Computed values

formula & case & functional & maximum attractive force on the departing H atom [eV/Å] & hydrogen height increase Δh at peak force [Å] & zenith angle of the direction of travel as the ejected H clears the surface [°] & in-plane kinetic energy of H on leaving the surface [eV] & slab kinetic energy as the H atom clears the surface [eV] & maximum atomic displacement in the slab as the H atom clears the surface [Å] \\
\hline
silicon (100) (clean p(2×2) asymmetric-dimer starting surface, HCl uptake 3.4 nm⁻²) & recoil ejection of H from the surface, single trajectory, H bonded to 1 surface Si atom and 0.52 Å lower than the highest atom, given 3.722 eV of kinetic energy along the outward normal, 1.18 nm² supercell, T = 0 K & r2SCAN molecular dynamics & 2.96 & 0.62 & 28 & 0.05 & 0.03 & 0.07 \\